Calculated properties

Compound	Symmetry	Functional	Reflectance (λ = 450 nm) [%]	Reflectance (λ = 550 nm) [%]	Reflectance (λ = 633 nm) [%]	Reflectance (λ = 650 nm) [%]
Ni3RuGa4	#123	r²SCAN	39	50	54	54
Ni5Zn	P-62m	r²SCAN	60	64	68	69
K2Cu2MgSe4	#12	r²SCAN	13	12	8	6
La2Ir4SnAs3	#115	r²SCAN	44	42	48	49
ScNb2Si2	P4/mbm	r²SCAN	50	52	52	52
Ni7AlAs2	#139	r²SCAN	50	62	65	65
Ca2PdSn6	Amm2	r²SCAN	56	61	62	62
CuSbSe2	#160	r2SCAN+rVV10	42	45	50	50
MgPd2Al5	#71	r²SCAN	63	61	61	61
EuIn4	#12	r²SCAN	66	65	64	63
Ti3VC4	#139	r²SCAN	48	51	48	47
Hf3NbRh2	P4/mmm	r²SCAN	44	53	62	64
AuCu3-type TmPt3	-	r²SCAN	65	56	45	45
Ta2MnFeIr2Zn2	#115	r²SCAN	48	48	47	48
BaBi2O5	#63	r²SCAN	17	18	31	32
Ag2Sn3Se6	C2/m	r²SCAN	34	39	39	39
CaVB4	#191	r²SCAN	48	43	45	46
ordered Hf0.5Ti0.5Fe2	#216	r²SCAN	53	65	62	62
Ta4InSiC2	P-6m2	r²SCAN	47	50	53	53
LaNiAl3	#62	r²SCAN	55	55	53	54
CuAu2Zn4	#166	r²SCAN	53	86	88	88
CuAgZn3	#62	r²SCAN	70	76	75	75
TaNb14Au	#123	r²SCAN	55	66	68	68
Ca2Ga3	#43	r²SCAN	57	66	63	62